1. YNi, film, in (001) orientation,, roughly 11 angstroms thick: DFT (PBE) work function 3.11 eV
2. CaSb₂, film, in (010) orientation,, ≈9 Å thick, Ca → Cd substitution at the outermost Ca sites: DFT (PBEsol) work function 4.30 eV
3. TiAl (space group P6̄m2), (112̄0) slab, 7.1 Å thick: DFT (PBE) work function 3.38 eV
4. Rh2Al9 (space group P21/c), (001) surface, 13.0 Å film: DFT (PBEsol) work function 4.43 eV
5. Fe2P-type Pt2Ge (space group P-62m), (10-10) surface, 5.9 Å film: DFT (PBE) work function 4.97 eV
6. MgMnGe (space group P4/nmm), (100) slab, 5.8 Å thick: RPBE work function 3.98 eV
7. ordered Ta₀.₅Nb₀.₅C (space group P6̄m2), (112̄0) slab, 6.1 Å thick: DFT (PBEsol) work function 3.84 eV
8. SrNi₂Ge₂ (space group I4/mmm), (100) slab, 8.3 Å thick: DFT (PBEsol) work function 3.95 eV